First-principles data

formula; system; functional; remark; E_seg at the most stable site vs. the same site type in bulk NiSi (negative if bound) [eV]
interstitial O at the (011) twin boundary in MnP-type NiSi; 1.51 solute atoms per nm²; RPBE; not checked against measurements; -0.43